{"formula": "amorphous B77C16N7 (at.%, 2.463 g/cc)", "xc": "r2SCAN+rVV10", "remark": "a learned potential made the glass", "E [GPa]": 360, "mean coordination": 5.01, "average bond length [Å]": 1.717, "energy of formation from the elements [eV per atom]": 0.0966, "pressure (p) [GPa]": -1.6}
{"formula": "amorphous P11Te89", "xc": "r2SCAN+rVV10", "remark": "a learned potential made the glass", "density ρ [g cm⁻³]": 5.511, "E [GPa]": 19.1, "mean coordination": 2.32, "average bond length [Å]": 2.763, "energy of formation from the elements [eV per atom]": 0.144}
{"formula": "amorphous Si48Te23Se29 (at.%)", "xc": "r2SCAN+rVV10", "remark": "a learned potential made the glass", "density ρ [g cm⁻³]": 3.627, "E [GPa]": 28.1, "mean coordination": 2.97, "average bond length [Å]": 2.391, "energy of formation from the elements [eV per atom]": -0.127}
{"formula": "amorphous HfO2–La2O3–ZrO2 (56.6 mol% HfO2, 15.6 mol% La2O3, 27.7 mol% ZrO2)", "xc": "r2SCAN+rVV10", "remark": "a learned potential made the glass", "density ρ [g cm⁻³]": 7.528, "E [GPa]": 120, "⟨CN_cation⟩": 6.54, "average bond length [Å]": 2.228, "energy of formation from the elements [eV per atom]": -3.74}
{"formula": "amorphous Al0.6Hf0.28Si0.12O0.78N0.61", "xc": "r2SCAN meta-GGA", "remark": "a learned potential made the glass", "static relative permittivity ε_r": 13.1}
{"formula": "amorphous La2O3–Al2O3 (86 mol% La2O3, 14 mol% Al2O3)", "xc": "r2SCAN+rVV10", "remark": "a learned potential made the glass", "density ρ [g cm⁻³]": 5.904, "E [GPa]": 80.4, "⟨CN_cation⟩": 6.13, "average bond length [Å]": 2.396, "energy of formation from the elements [eV per atom]": -3.61}
{"formula": "amorphous Al2O3–HfO2–SiO2 (30.7 mol% Al2O3, 51 mol% HfO2, 18.3 mol% SiO2)", "xc": "r2SCAN meta-GGA", "remark": "a learned potential made the glass", "static relative permittivity ε_r": 12.6}
{"formula": "amorphous Zr0.38La0.26Si0.2Hf0.16O0.75N0.75", "xc": "r2SCAN meta-GGA", "remark": "a learned potential made the glass", "static relative permittivity ε_r": 23.7}
{"formula": "amorphous Ge21Sb29Te50 (at.%)", "xc": "r2SCAN+rVV10", "remark": "a learned potential made the glass", "density ρ [g cm⁻³]": 5.749, "E [GPa]": 22.6, "mean coordination": 2.88, "average bond length [Å]": 2.815, "energy of formation from the elements [eV per atom]": 0.0446}
{"formula": "amorphous ZrO2–Sc2O3 (90.1 mol% ZrO2, 9.9 mol% Sc2O3)", "xc": "r2SCAN with HSE06's shift", "remark": "a learned potential made the glass", "calculated optical band gap E_g from the Tauc plot [eV]": 5.13, "real part of the refractive index at 633 nm": 2.182}
{"formula": "amorphous Si40Al31Ti19B10 oxide", "xc": "r2SCAN with HSE06's shift", "remark": "a learned potential made the glass", "calculated optical band gap E_g from the Tauc plot [eV]": 4.46, "real part of the refractive index at 633 nm": 1.675}
{"formula": "amorphous Al2O3–MgO–SiO2 (33.3 mol% Al2O3, 53.3 mol% MgO, 13.3 mol% SiO2)", "xc": "r2SCAN meta-GGA", "remark": "a learned potential made the glass", "static relative permittivity ε_r": 8.38}
{"formula": "amorphous As34Se66 (at.%)", "xc": "r2SCAN+rVV10", "remark": "a learned potential made the glass", "density ρ [g cm⁻³]": 4.346, "E [GPa]": 13.6, "mean coordination": 2.34, "average bond length [Å]": 2.418, "energy of formation from the elements [eV per atom]": -0.0188}
{"formula": "amorphous Sb19S81", "xc": "a learned potential", "density ρ [g cm⁻³]": 3.024, "atomic number density [atoms/nm³]": 37.09}
{"formula": "amorphous Al56La44 oxide", "xc": "r2SCAN meta-GGA", "remark": "a learned potential made the glass", "static relative permittivity ε_r": 15.3}
{"formula": "amorphous Ta67Bi17Si16 oxide", "xc": "r2SCAN+rVV10", "remark": "a learned potential made the glass", "density ρ [g cm⁻³]": 7.009, "E [GPa]": 83.1, "⟨CN_cation⟩": 5.32, "average bond length [Å]": 1.972, "energy of formation from the elements [eV per atom]": -2.81}
{"formula": "amorphous Si50Se50", "xc": "r2SCAN with HSE06's shift", "remark": "a learned potential made the glass; this method failed a lab check: Tauc gap, between like materials", "calculated optical band gap E_g from the Tauc plot [eV]": 1.87}
{"formula": "amorphous Hf36Al29Zr23Si12 oxynitride with 11% N", "xc": "r2SCAN+rVV10", "remark": "a learned potential made the glass", "density ρ [g cm⁻³]": 6.211, "E [GPa]": 145, "⟨CN_cation⟩": 5.48, "average bond length [Å]": 2.010, "energy of formation from the elements [eV per atom]": -3.23}
{"formula": "amorphous Al73Na27 oxide", "xc": "r2SCAN meta-GGA", "remark": "a learned potential made the glass", "static relative permittivity ε_r": 7.46}
{"formula": "amorphous Ge29Sb26Te18Se27 (at.%)", "xc": "r2SCAN+rVV10", "remark": "a learned potential made the glass", "density ρ [g cm⁻³]": 5.352, "E [GPa]": 25.3, "mean coordination": 2.94, "average bond length [Å]": 2.657, "energy of formation from the elements [eV per atom]": -0.0312}
{"formula": "amorphous SiO2–B2O3–Al2O3 (72.6 mol% SiO2, 15.3 mol% B2O3, 12.1 mol% Al2O3)", "xc": "r2SCAN meta-GGA", "remark": "a learned potential made the glass", "static relative permittivity ε_r": 4.41}
{"formula": "amorphous Al2O3–HfO2–SiO2 (50.4 mol% Al2O3, 27.1 mol% HfO2, 22.6 mol% SiO2)", "xc": "r2SCAN with HSE06's shift", "remark": "a learned potential made the glass", "calculated optical band gap E_g from the Tauc plot [eV]": 5.99, "real part of the refractive index at 633 nm": 1.739}
{"formula": "amorphous Co80Hf20", "xc": "r2SCAN meta-GGA", "remark": "a learned potential made the glass", "density ρ [g cm⁻³]": 10.74, "average bond length [Å]": 2.632, "energy of formation from the elements [eV per atom]": -0.0582}
{"formula": "amorphous Ta2O5–PbO–HfO2 (33.3 mol% Ta2O5, 41.3 mol% PbO, 25.3 mol% HfO2)", "xc": "r2SCAN with HSE06's shift", "remark": "a learned potential made the glass", "calculated optical band gap E_g from the Tauc plot [eV]": 4.14, "real part of the refractive index at 633 nm": 2.142}
{"formula": "amorphous Si0.64Mg0.36O1.02N0.42", "xc": "r2SCAN+rVV10", "remark": "a learned potential made the glass", "density ρ [g cm⁻³]": 2.817, "E [GPa]": 127, "⟨CN_cation⟩": 4.24, "average bond length [Å]": 1.824, "energy of formation from the elements [eV per atom]": -2.39}
{"formula": "amorphous Si oxynitride with 11% N", "xc": "a learned potential", "density ρ [g cm⁻³]": 2.325, "atomic number density [atoms/nm³]": 69.89, "⟨CN_cation⟩": 3.997}
{"formula": "amorphous ZnO-In2O3-SnO2 (molar ratio 60.5:23.5:16)", "xc": "r2SCAN with HSE06's shift", "remark": "a learned potential made the glass", "real part of the refractive index at 633 nm": 2.127}
{"formula": "amorphous Sn52Zn32W16 oxide", "xc": "r2SCAN+rVV10", "remark": "a learned potential made the glass", "density ρ [g cm⁻³]": 6.293, "E [GPa]": 86.8, "⟨CN_cation⟩": 5.20, "average bond length [Å]": 2.007, "energy of formation from the elements [eV per atom]": -1.81}
{"formula": "amorphous Si47Hf32Y21 oxide", "xc": "r2SCAN+rVV10", "remark": "a learned potential made the glass", "density ρ [g cm⁻³]": 5.186, "E [GPa]": 92.0, "⟨CN_cation⟩": 5.22, "average bond length [Å]": 1.993, "energy of formation from the elements [eV per atom]": -3.38}
{"formula": "amorphous Si61Y39 oxynitride with 57% N", "xc": "r2SCAN with HSE06's shift", "remark": "a learned potential made the glass", "calculated optical band gap E_g from the Tauc plot [eV]": 4.25, "real part of the refractive index at 633 nm": 2.029}
{"formula": "amorphous HfO2–MgO–Al2O3 (68.1 mol% HfO2, 23.8 mol% MgO, 8.1 mol% Al2O3)", "xc": "r2SCAN meta-GGA", "remark": "a learned potential made the glass", "static relative permittivity ε_r": 17.4}
{"formula": "amorphous Ge29Te31S40 (at.%)", "xc": "r2SCAN meta-GGA", "remark": "a learned potential made the glass", "static relative permittivity ε_r": 10.9}